First-principles data

Crystal  Space group  Method  Formation enthalpy [eV/atom]
Hg3Pb2Se2Te3  C2/m, monoclinic  PET-OMat-S (machine-learned potential)  -0.18